Calculated properties

tetragonal Mg$_5$S$_4$Se (#139) by HISS (remark: doubtful) => electron band mass 0.34 m₀
half-Heusler IrNbGe (#216) by DFT (r2SCAN) => electron band mass 0.25 m₀
tetragonal ZnCdTl$_2$F$_6$ (#123) by DFT (r2SCAN) => electron band mass 0.52 m₀
hexagonal AsSeBr (#186) by vdW-DF-C09 => electron band mass 0.39 m₀
trigonal Mo$_2$AlInO$_8$ (#164) by DFT (LDA) (remark: doubtful) => electron band mass 2.18 m₀
rhombohedral RbIF$_6$ (#166) by r2SCAN+D3(BJ)-ATM (remark: doubtful) => electron band mass 4.05 m₀
monoclinic Ba$_2$C$_2$Te (#12) by MS-PBEl => electron band mass 0.51 m₀
BeZn3STe3 (R3m) by optB88-vdW => electron band mass 0.14 m₀
CsAuHgTe2 (Cmme) by DFT (r2SCAN) => electron band mass 0.48 m₀
cubic Rb$_3$SeO$_4$F (#215) by DFT (r2SCAN) => electron band mass 0.56 m₀
rhombohedral Al$_5$N$_2$P$_3$ (#160) by r2SCAN+SOC (remark: doubtful: the gap is so narrow that the bands may be inverted) => electron band mass 0.20 m₀
Zn₂RbCsSb₂ (P3̄m1, trigonal) by DFT (r2SCAN) => electron band mass 0.07 m₀